Calculated properties

compound & symmetry & case & method & remark & result & experimental value \\
\hline
Sn₄Ge₂S₃Te₃ & Pm, no. 6 & point defect Bi_Te (next to 6 Sn), substitution level 1/6 & DFT-LDA & - & theoretical energy gap between occupied and unoccupied states 0.000 eV & - \\
Sr₂FeNbO₆ & Fm3̄m, no. 225 & point defect Ge_Fe, substitution level 1/4 & optPBE-vdW & doubtful: it includes the strain energy of another functional's geometry & substitution energy -0.94 eV & - \\
2H-Ag & - & point defect Nb_Ag, Nb doping level: 2.78% & r²SCAN & - & electronic density of states near the Fermi level (within about 0.4 eV) 0.366 states/eV per atom & - \\
Hg3Zn3SeTe5 & Pm & Cd substituting for Hg (site 2 of 3), 1 in 6 & HSE & - & substitution energy -0.63 eV & - \\
MgCdHgS₃ & P3m1, no. 156 & point defect Ga_Hg (site 2 of 2), substitution level 1/6 & r²SCAN & doubtful: the moment doesn't fit the electron count, so bands are partly filled on this k-mesh & cell spin magnetic moment 0.556 μ_B; largest atomic spin magnetic moment 0.053 μ_B & - \\
CsRbTe₃(110) & Cmc2₁, no. 36 & 20.5-Å-thick slab & HSE12 & - & theoretical VBM–CBM gap 1.70 eV & - \\
Mg5YAg6 & P2/m & - & r2SCAN+SOC & - & formation energy from the elements -0.21 eV/atom & - \\
Y4CoPd & C2/c & (110) surface, 12.7 Å film & r²SCAN & - & specific surface energy 0.92 J/m² & - \\
Hf₅Zn(110) & P4/mmm, no. 123 & 8.9-Å-thick slab & HSE & - & work function Φ 4.01 eV & - \\
Zr₆Sc₂Si & Immm, no. 71 & - & r²SCAN & - & formation energy from the elements -0.14 eV/atom & - \\
Zr2Ti2GeSi & P4mm & Ga substituting for Si, 1 in 4 & GGA-PBEsol & - & substitution energy 1.06 eV & - \\
La₄Cu₈As₅P & C2, no. 5 & - & GGA-PBEsol & - & formation energy from the elements -0.61 eV/atom & - \\
MnPt₅P & P4/mmm, no. 123 & point defect Nᵢ⁰, 28-atom host supercell & LAK & - & electronic density of states near the Fermi level (within about 0.4 eV) 0.350 states/eV per atom; spin polarisation near the Fermi level 5.29 %; cell spin magnetic moment 18.58 μ_B; largest atomic spin magnetic moment 4.179 μ_B & - \\
Pt₄S₃Se₅ & - & point defect Bi_Pt (site 4 of 4) in a sheet, Bi doping level: 25% & LAK & doubtful & theoretical widest gap in the density of states around EF 0.630 eV & - \\
AgCd₂GaSe₄(010) & Cm, no. 8 & 6.3-Å-thick slab & HSE03 & doubtful: it includes the strain energy of another functional's geometry & specific surface energy 0.25 J/m² & - \\
KLaTi2O6 & Imm2 & neutral La vacancy, 40-atom cell, from the pure elements & GGA-PBEsol & - & formation energy E_f 11.50 eV & - \\
La₃Pt₃Ni & Imm2, no. 44 & - & GGA-PBEsol & without LO-TO splitting & highest phonon wavenumber at q = 0 (without LO–TO splitting) 224 1/cm & - \\
ScZr4In5 & P4/mmm & (110) surface, 8.8 Å film & r²SCAN & - & average nearest-neighbor distance 3.099 angstrom; vertical distance between the film's topmost and bottommost nuclei 6.861 angstrom; smallest interatomic separation 3.058 angstrom & - \\
YFePdSi₂(100) & I4̄m2, no. 119 & 9.9-Å-thick slab & HSE & - & theoretical VBM–CBM gap 0.00 eV & - \\
LaY₄Se₅(112̄0) & R3̄m, no. 166 & 4.0-Å-thick slab & GGA-PBEsol & - & work function Φ 2.97 eV & - \\
BaCaC₂O₆(010) & P2₁/m, no. 11 & 7.8-Å-thick slab & GGA-PBEsol & - & theoretical minimum vertical band gap 4.063 eV & - \\
chalcopyrite CuGaSe2 & I-42d & - & PET-MAD-S 1.6+D3(BJ) (machine-learned potential) & - & c44 38.62 GPa; VRH Poisson's ratio 0.318; longitudinal sound velocity vl (polycrystalline) 4.303 km/s; speed of sound (shear waves, polycrystal) 2.224 km/s; Debye temperature derived from elastic moduli 266.6 K & Debye temperature 280 K (chalcopyrite) \\
Ti2Nb3Ru5 & C2/m & - & SevenNet-l3i5 (machine-learned potential) & without LO-TO splitting & highest phonon wavenumber at q = 0 (without LO–TO splitting) 196 1/cm & - \\
Co₆BSnPb & F4̄3m, no. 216 & - & DFT-LDA & - & electronic density of states near the Fermi level (within about 0.4 eV) 1.443 states/eV per atom; spin polarisation near the Fermi level -41.36 %; largest atomic spin magnetic moment 0.541 μ_B & - \\
Pd2Ge & P31m & As substituting for Pd (11-fold site), 1 in 18 & HSE12 & - & electronic density of states near the Fermi level (within about 0.4 eV) 0.166 states/eV per atom & - \\
NaHClBr & Cm & - & r²SCAN & - & smallest interatomic separation 1.421 angstrom & - \\
Pd₅PtCu₄ & P2/m, no. 10 & - & HSE & doubtful: the k-mesh, or the interpolation on it, may be too coarse & electronic density of states near the Fermi level (within about 0.4 eV) 0.614 states/eV per atom & - \\
ZnAl2SiAs4 & I-42m & - & SevenNet-0+D3(BJ) (machine-learned potential) & - & formation energy from the elements -0.29 eV/atom & - \\
Hf2ZrC2N & P3m1 & - & MACE-MPA-0 (machine-learned potential) & - & cell volume per atom 12.4 Å³ per atom & - \\
CsSnSb & P63mc & Si substituting for Sb, 1 in 8 & MACE-MPA-0 (machine-learned potential) & - & substitution energy 1.22 eV & - \\
Sr₃NiAg & C2/m, no. 12 & - & MACE-MPA-0 (machine-learned potential) & - & isotropic shear modulus μ (Hill approximation) 9.56 GPa; Young's modulus (Voigt–Reuss–Hill average) 24.06 GPa; VRH Poisson's ratio 0.259; longitudinal sound velocity vl (polycrystalline) 2.706 km/s; speed of sound (shear waves, polycrystal) 1.543 km/s; Debye temperature derived from elastic moduli 155.3 K & - \\
La₂ReO₅(100) & I4/m, no. 87 & 8.9-Å-thick slab & GGA-PBEsol & - & ionisation energy 2.86 eV & - \\